Simulation summary

Compound	Method	Remark	n-type Schottky barrier height [eV]	p-type Schottky barrier height [eV]
cubic Nb (110)/orthorhombic LaLuO₃ (100) contact	r2SCAN+rVV10 with HSE06 band edges	this method failed a lab check: a barrier's change between two metals on one substrate	2.00	4.56